Crystal & Symmetry & Method & Formation energy [eV/atom] & measured \\
\hline
Cd17Br32 & R-3 & r²SCAN+rVV10 & -0.9 & - \\
MoMnCo2B2 & P21/m & DFT-r2SCAN & -0.3 & - \\
HfTa3WB5O20 & I41md & DFT-HSE06 & -2.7 & - \\
Y2ZnAs2Se & P3m1 & r²SCAN+rVV10 & -1.5 & - \\
NiSn2O5 & P63/mmc & r²SCAN+U+rVV10 & -1.5 & - \\
manganese metastannate & R3c & r²SCAN+U & -2.0 & - \\
zinc orthotellurate & Pna21 & DFT-r2SCAN & -1.5 & - \\
CuCoB2O5 & P21/c & r²SCAN+U & -1.9 & - \\
Sn2(PO4)F & P21/c & r²SCAN+rVV10 & -2.1 & - \\
Nb7B2 & Pmmn & DFT-r2SCAN & -0.4 & - \\
Rb8C2I3Br3 & R-3m & DFT-r2SCAN & -1.3 & - \\
low-cristobalite aluminium phosphate & C2221 & DFT-r2SCAN & -2.9 & AlPO4 (phase not stated): formation enthalpy = -1733.8 kJ/mol (single crystal, 298 K) \\
Mg3RuO5 & C2/m & DFT-r2SCAN & -2.3 & - \\
ZrAs2Se5 & P-3m1 & r²SCAN+rVV10 & -0.7 & - \\
YAg3PdO4 & P1 & DFT-r2SCAN & -1.2 & - \\
CSb3 & Pmma & r²SCAN+rVV10 & 0.3 & - \\
Ti3MoFe4 & Im-3m & DFT-r2SCAN & -0.1 & - \\
Sr2LaCoO5 & C2 & r²SCAN+U & -2.8 & - \\
SnGe2O5 & P-1 & r²SCAN+rVV10 & -1.7 & - \\
Cs26B2P6Te7 & P-3 & DFT-r2SCAN & -0.8 & - \\
AgPtAuO2 & C2/m & DFT-r2SCAN & -0.4 & - \\
AuInMoS4 & P21/c & r²SCAN+rVV10 & -0.7 & - \\
GaNbO3 & C2/m & DFT-r2SCAN & -2.3 & - \\
niobium monoxide & Pm-3m & DFT-r2SCAN & -2.2 & formation enthalpy = -405.8 kJ/mol (298 K) \\